First-principles data

Crystal	Symmetry	Case	Method	Remark	Result
Ti6In2N	P4/mmm	-	MS-B86bl	-	E_f -0.55 eV per atom
CaMgTl2Cl6	R-3, no. 148	-	GAM	-	cell volume per atom 28.4 Å³/atom
Ga3AlP4	R3m	-	DFT (r2SCAN)	-	cell volume per atom 20.3 Å³/atom
Li2GaAlO4	I-4, no. 82	-	DFT-PBEsol	without LO-TO splitting	highest Γ-point phonon frequency 712 cm-1
Ca2MgSbBi	Cmc21	-	MS-B86bl	doubtful: it includes the strain energy of another functional's geometry	E_f -0.81 eV per atom
Mn2VAl3	P4/mmm, no. 123	-	MACE-MPA-0 (machine-learned potential)	without LO-TO splitting	highest Γ-point phonon frequency 284 cm-1
Cd3Zn5S6Se2	P3m1	-	Stillinger-Weber (force field)	-	lowest q = 0 optical phonon frequency ν_opt (minus sign if imaginary) 30.60 cm-1
In3Ga2As4Sb	R3m, no. 160	ε_biax = +2% in the (0001) plane, all other strains zero	DFT-PBEsol	without LO-TO splitting	highest Γ-point phonon frequency 243 cm-1
potassium calcium bromide (KCaBr3)	Cmcm, no. 63	-	SCAN	doubtful: it includes the strain energy of another functional's geometry	E_f -2.31 eV per atom
1T-niobium(IV) selenide	-	[11-20], [0001] shear strain component = +1.8%	vdW-DF-C09	without LO-TO splitting	highest Γ-point phonon frequency 304 cm-1
Ra2ZrSnO6	Fm-3m, no. 225	ε_biax = +2% in the (001) plane, all other strains zero	DFT-PBEsol	-	lowest q = 0 optical phonon frequency ν_opt (minus sign if imaginary) 83.43 cm-1; ε_∞ (isotropic average) 4.852; mean long-wavelength refractive index 2.203; optical anisotropy Δn (n_e − n_o) -0.001
NaLi3B2F10	C2/m, no. 12	-	hybrid DFT (HSE06)	-	calculated min. direct gap 9.644 eV